Compound; Space group; Case; Functional; Density of states within about 0.4 eV of the Fermi level [states/eV per atom]
In3Se4; R-3m; Ir substituting for In (6-fold site), 1 in 12; optB86b-vdW; 0.228
Zr-Cu-Al compound ZrCuAl₂; C2/m, monoclinic; -; PBEsol; 0.326